Simulation summary

Calculations on Nb2W2S5TeSe2 [Pm] with r2SCAN+D3(BJ) yield an average distance from Se to its 3 nearest neighbors of 2.561 Å and an average distance from Te to its 3 nearest neighbors of 2.838 Å.